DFT results

crystal  case  theory  remark  result
amorphous In-Ga-Zn oxide (In:Ga:Zn = 4:1:1)  In atom (bonded to 5 O; to 6 O without the defect; 3.75 Å from the defect) at interstitial H (charge -1; as H on metal; nearest metals In at 1.8 Å, In at 1.9 Å, Zn at 3.1 Å, In at 3.3 Å and Ga at 3.3 Å)  LAK on r2SCAN geometries  such values missed their lab check, which had only other elements; a learned potential made the glass; usually not the lowest form at this charge; the sign means little, as η is near 1  ¹¹⁵In quadrupole coupling C_Q (eQV_zz/h) 196 MHz
amorphous 10:1:1 indium-gallium-zinc oxide  In atom (bonded to 5 O; 2.83 Å from the defect) at interstitial H (charge +1; as a hydroxyl; nearest metals Zn at 2.4 Å, In at 2.6 Å, Ga at 2.6 Å, In at 2.7 Å and In at 2.8 Å)  LAK on r2SCAN geometries  such values missed their lab check, which had only other elements; a learned potential made the glass  ¹¹⁵In quadrupole coupling C_Q (eQV_zz/h) 282 MHz
amorphous In-Ga oxide (In:Ga = 2:1)  In atom (bonded to 6 O; 3.57 Å from the defect) at an O vacancy holding one H (charge +1; as H on metal; the missing O was bonded to 2 In and 1 Ga; nearest metals Ga at 1.9 Å, In at 2.0 Å, In at 2.1 Å, Ga at 3.4 Å and In at 3.6 Å)  r2SCAN  such values missed their lab check, which had only other elements; a learned potential made the glass; the sign means little, as η is near 1  ¹¹⁵In quadrupole coupling C_Q (eQV_zz/h) -161 MHz; EFG asymmetry parameter η 0.90
In-Zn-O in the amorphous phase (In:Zn at. ratio 5:1)  In atom (with a share of the trapped electrons; neighbours O at 2.16, 2.18, 2.26, 2.33 and 2.62 Å; nearest metal In at 2.76 Å; 2.53 Å from the defect) at interstitial H (charge -1; as a hydroxyl; nearest metals In at 2.5 Å, In at 2.6 Å, In at 2.6 Å, In at 2.7 Å and In at 3.0 Å)  LAK on r2SCAN geometries  such values missed their lab check, which had only other elements; a learned potential made the glass; it may ionize in a larger cell; metals trap two of the electrons, and in HSE06 such forms are almost never as stable as charge +1; includes a lasting rearrangement of the glass  ¹¹⁵In quadrupole coupling C_Q (eQV_zz/h) -326 MHz; EFG asymmetry parameter η 0.35
amorphous 1:2:1 indium-gallium-zinc oxide  In atom (bonded to 5 O at 2.07 to 2.22 Å), undefected host, quenched structure no. 1  HSE06 on r2SCAN geometries  such values missed their lab check, which had only other elements; a learned potential made the glass  ¹¹⁵In quadrupole coupling C_Q (eQV_zz/h) 166 MHz
amorphous In-Ga-Zn oxide (In:Ga:Zn = 5:1:6)  In atom (with a share of the trapped electrons; neighbours O at 2.20, 2.23 and 2.25 Å; nearest metal Zn at 2.72 Å; 1.54 Å from the defect) at an O vacancy (charge 0; the missing O was bonded to 3 In and 1 Zn; nearest metals In at 1.5 Å, Zn at 1.8 Å, In at 2.3 Å, In at 2.9 Å and Zn at 3.3 Å)  LAK on r2SCAN geometries  such values missed their lab check, which had only other elements; a learned potential made the glass; the sign means little, as η is near 1  ¹¹⁵In quadrupole coupling C_Q (eQV_zz/h) 220 MHz; EFG asymmetry parameter η 0.94
amorphous 2:1:3 indium-gallium-zinc oxide  In atom (bonded to 5 O at 2.08 to 2.16 Å), undefected host, quenched structure no. 2  HSE06 on r2SCAN geometries  such values missed their lab check, which had only other elements; a learned potential made the glass  ¹¹⁵In quadrupole coupling C_Q (eQV_zz/h) 163 MHz
amorphous In-Ga oxide (In:Ga = 3:1)  In atom (bonded to 6 O at 2.07 to 2.40 Å), defect-free, quenched sample 3  r2SCAN  such values missed their lab check, which had only other elements; a learned potential made the glass  ¹¹⁵In quadrupole coupling C_Q (eQV_zz/h) 205 MHz; EFG asymmetry parameter η 0.64
amorphous 4:2:3 indium-gallium-zinc oxide  In atom (bonded to 6 O; to 5 O without the defect; 3.51 Å from the defect) at interstitial H (charge -1; as H on metal; nearest metals In at 1.8 Å, In at 2.0 Å, Ga at 2.1 Å, In at 2.6 Å and In at 3.5 Å)  LAK on r2SCAN geometries  such values missed their lab check, which had only other elements; a learned potential made the glass; usually not the lowest form at this charge; the sign means little, as η is near 1  ¹¹⁵In quadrupole coupling C_Q (eQV_zz/h) -303 MHz
amorphous 2:1:1 indium-gallium-zinc oxide  In atom (bonded to 6 O; 3.77 Å from the defect) at an O vacancy holding one H (charge +1; as H on metal; the missing O was bonded to 2 In and 1 Ga; nearest metals In at 2.1 Å, In at 2.1 Å, Ga at 2.8 Å, Zn at 3.7 Å and Ga at 3.9 Å)  HSE06 on r2SCAN geometries  such values missed their lab check, which had only other elements; a learned potential made the glass; includes a lasting rearrangement of the glass  ¹¹⁵In quadrupole coupling C_Q (eQV_zz/h) 161 MHz
amorphous 5:1:3 indium-gallium-zinc oxide  In atom (bonded to 6 O at 2.15 to 2.26 Å), undefected host, quenched structure no. 1  r2SCAN  such values missed their lab check, which had only other elements; a learned potential made the glass  ¹¹⁵In quadrupole coupling C_Q (eQV_zz/h) -98 MHz; EFG asymmetry parameter η 0.52
a-InGaZnO4 obtained at a quenching rate of 270 K ps⁻¹  In atom (bonded to 4 O and 1 H; to 6 O without the defect; 1.98 Å from the defect) at an O vacancy holding one H (charge -1; as H on metal; the missing O was bonded to 2 In, 1 Ga and 1 Zn; nearest metals Zn at 1.8 Å, In at 1.8 Å, Ga at 1.9 Å, In at 2.7 Å and Ga at 3.3 Å)  LAK on r2SCAN geometries  such values missed their lab check, which had only other elements; a learned potential made the glass; it may ionize in a larger cell; metals trap two of the electrons, and in HSE06 such forms are almost never as stable as charge +1; includes a lasting rearrangement of the glass  ¹¹⁵In quadrupole coupling C_Q (eQV_zz/h) 142 MHz
amorphous 3:1:2 indium-gallium-zinc oxide  In atom (bonded to 6 O; 3.97 Å from the defect) at an O vacancy holding one H (charge +1; as H on metal; the missing O was bonded to 1 In and 3 Zn; nearest metals Zn at 2.0 Å, In at 2.1 Å, Zn at 2.4 Å, Zn at 2.5 Å and Zn at 3.4 Å)  HSE06 on r2SCAN geometries  such values missed their lab check, which had only other elements; a learned potential made the glass  ¹¹⁵In quadrupole coupling C_Q (eQV_zz/h) -180 MHz
amorphous 2:2:1 indium-gallium-zinc oxide  In atom (bonded to 6 O at 2.13 to 2.24 Å), undefected host, quenched structure no. 5  r2SCAN with semicore states  such values missed their lab check, which had only other elements; a learned potential made the glass  ¹¹⁵In quadrupole coupling C_Q (eQV_zz/h) 149 MHz
In-Ga-O in the amorphous phase (In:Ga at. ratio 1:5)  In atom (bonded to 5 O; 3.74 Å from the defect) at interstitial H (charge +1; as a hydroxyl; nearest metals Ga at 2.5 Å, Ga at 2.5 Å, Ga at 2.7 Å, Ga at 2.8 Å and Ga at 3.1 Å)  r2SCAN  such values missed their lab check, which had only other elements; a learned potential made the glass  ¹¹⁵In quadrupole coupling C_Q (eQV_zz/h) -323 MHz; EFG asymmetry parameter η 0.86
amorphous 1:3:2 indium-gallium-zinc oxide  In atom (bonded to 5 O; 2.97 Å from the defect) at an O vacancy (charge +2; the missing O was bonded to 2 In and 1 Ga; nearest metals Ga at 2.0 Å, Ga at 2.4 Å, In at 2.4 Å, In at 3.0 Å and Ga at 3.0 Å)  LAK on r2SCAN geometries  such values missed their lab check, which had only other elements; a learned potential made the glass; includes a lasting rearrangement of the glass  ¹¹⁵In quadrupole coupling C_Q (eQV_zz/h) -186 MHz
amorphous 3:2:1 indium-gallium-zinc oxide  In atom (bonded to 5 O at 2.02 to 2.54 Å), undefected host, quenched structure no. 2  LAK on r2SCAN geometries  such values missed their lab check, which had only other elements; a learned potential made the glass  ¹¹⁵In quadrupole coupling C_Q (eQV_zz/h) 236 MHz
In-Zn-O in the amorphous phase (In:Zn at. ratio 1:1)  In atom (bonded to 5 O; 3.82 Å from the defect) at an O vacancy (charge 0; the missing O was bonded to 2 In and 3 Zn; nearest metals Zn at 1.7 Å, In at 2.0 Å, Zn at 2.2 Å, Zn at 2.6 Å and In at 2.6 Å)  HSE06 on r2SCAN geometries  such values missed their lab check, which had only other elements; a learned potential made the glass  ¹¹⁵In quadrupole coupling C_Q (eQV_zz/h) 252 MHz
amorphous 1:1:2 indium-gallium-zinc oxide  In atom (bonded to 5 O; 2.09 Å from the defect) at an O vacancy (charge +2; the missing O was bonded to 3 In and 1 Zn; nearest metals In at 2.1 Å, In at 2.2 Å, Zn at 2.4 Å, In at 2.8 Å and Zn at 3.5 Å)  HSE06 on r2SCAN geometries  such values missed their lab check, which had only other elements; a learned potential made the glass; includes a lasting rearrangement of the glass  ¹¹⁵In quadrupole coupling C_Q (eQV_zz/h) 258 MHz
In2O3 (amorphous)  In atom (bonded to 5 O; 2.87 Å from the defect) at an O vacancy (charge +2; the missing O was bonded to 3 In; nearest metals In at 2.5 Å, In at 2.9 Å, In at 3.2 Å, In at 3.6 Å and In at 3.8 Å)  HSE06 on r2SCAN geometries  such values missed their lab check, which had only other elements; a learned potential made the glass; includes a lasting rearrangement of the glass  ¹¹⁵In quadrupole coupling C_Q (eQV_zz/h) 305 MHz
amorphous 3:1:1 indium-gallium-zinc oxide  In atom (bonded to 6 O; 3.61 Å from the defect) at interstitial H (charge -1; as a hydroxyl; nearest metals In at 2.5 Å, Zn at 2.7 Å, In at 2.7 Å, In at 2.8 Å and Zn at 3.1 Å)  HSE06 on r2SCAN geometries  such values missed their lab check, which had only other elements; a learned potential made the glass; it may ionize in a larger cell; metals trap two of the electrons, and in HSE06 such forms are almost never as stable as charge +1  ¹¹⁵In quadrupole coupling C_Q (eQV_zz/h) -141 MHz
In-Ga-O in the amorphous phase (In:Ga at. ratio 1:1)  In atom (bonded to 6 O; 2.88 Å from the defect) at interstitial H (charge +1; as a hydroxyl; nearest metals In at 2.7 Å, In at 2.7 Å, Ga at 2.8 Å, In at 2.8 Å and In at 2.9 Å)  r2SCAN  such values missed their lab check, which had only other elements; a learned potential made the glass; includes a lasting rearrangement of the glass  ¹¹⁵In quadrupole coupling C_Q (eQV_zz/h) -176 MHz; EFG asymmetry parameter η 0.31
In-Zn-O in the amorphous phase (In:Zn at. ratio 1:5)  In atom (bonded to 5 O; 2.80 Å from the defect) at interstitial H (charge -1; as a hydroxyl; nearest metals Zn at 2.3 Å, Zn at 2.4 Å, Zn at 2.4 Å, Zn at 2.5 Å and In at 2.8 Å)  LAK on r2SCAN geometries  such values missed their lab check, which had only other elements; a learned potential made the glass; it may ionize in a larger cell; metals trap two of the electrons, and in HSE06 such forms are almost never as stable as charge +1  ¹¹⁵In quadrupole coupling C_Q (eQV_zz/h) 107 MHz
amorphous 1:1:4 indium-gallium-zinc oxide  In atom (bonded to 6 O; to 5 O without the defect; 2.52 Å from the defect) at interstitial H (charge -1; as a hydroxyl; nearest metals Ga at 2.5 Å, In at 2.5 Å, In at 2.6 Å, In at 2.7 Å and Zn at 2.8 Å)  r2SCAN  such values missed their lab check, which had only other elements; a learned potential made the glass; it may ionize in a larger cell; metals trap two of the electrons, and in HSE06 such forms are almost never as stable as charge +1; includes a lasting rearrangement of the glass  ¹¹⁵In quadrupole coupling C_Q (eQV_zz/h) -193 MHz; EFG asymmetry parameter η 0.74